V3MoRu2 (P4/mmm) / PET-OMAD-S (machine-learned potential) / formation energy per atom -0.25 eV/atom
Y3PtAl3Sn2 (P-62m) / HSE06 hybrid DFT / formation energy per atom -0.92 eV/atom
CaTiPt2Sn (I-4m2) / r2SCAN+SOC / formation energy per atom -0.86 eV/atom
Sc2HfN3 (Immm) / MACE-MPA-0 (machine-learned potential) / formation energy per atom -1.99 eV/atom
La2Ru3Pt (R-3m) / DFT (PBEsol) / formation energy per atom -0.38 eV/atom
Ag2CdSe4 (I41/a) / optB88-vdW (remark: doubtful: it includes the strain energy of another functional's geometry) / formation energy per atom -0.07 eV/atom
Li2GaScO4 (I-4) / DFT (PBEsol) / formation energy per atom -2.46 eV/atom
ordered Mo0.5W0.5Se3 (P4/n) / HSE06 hybrid DFT / formation energy per atom -0.17 eV/atom
Ba4ZnCd (Cmmm) / PET-OMat-S (machine-learned potential) / formation energy per atom -0.18 eV/atom
RuAg (P4/mmm) / DFT (PBEsol) / formation energy per atom 0.67 eV/atom
HfMoSe2Te2 (P3m1) / rVV10 / formation energy per atom -0.54 eV/atom
Hf3ZrO8 (P1) / r2SCAN meta-GGA / formation energy per atom -3.77 eV/atom
CsKNaSb (P-3m1) / DFT-LDA / formation energy per atom -0.49 eV/atom
In2AlNAs2 (P3m1) / HSE06 hybrid DFT (remark: doubtful: it includes the strain energy of another functional's geometry) / formation energy per atom -0.14 eV/atom
Cu6SnWSe4S4 (Imm2) / HSE06 hybrid DFT / formation energy per atom -0.46 eV/atom
W3CrSi2C6 (P3m1) / DFT (PBEsol) / formation energy per atom 0.38 eV/atom
BaTaNO2 (P4mm) / DFT (PBEsol) / formation energy per atom -2.47 eV/atom
Ga2AlB2As5 (Cm) / r2SCAN meta-GGA / formation energy per atom -0.20 eV/atom
zinc-blende SrO / HSE06 hybrid DFT (remark: doubtful: it includes the strain energy of another functional's geometry) / formation energy per atom -2.63 eV/atom; vs experiment: SrO (Fm-3m): formation enthalpy = -141.1 kcal/mol (298 K)
SnSi5 (Cmc21) / DFT-LDA / formation energy per atom 0.18 eV/atom
MgSnF6 (C2/m) / r2SCAN meta-GGA / formation energy per atom -3.17 eV/atom
La4GaPS2 (P2/m) / DFT-LDA / formation energy per atom -1.67 eV/atom
Au3PSe4 (I-42m) / SevenNet-0 (machine-learned potential) / formation energy per atom -0.03 eV/atom
Ag2ScF5 (Immm) / r2SCAN meta-GGA / formation energy per atom -2.71 eV/atom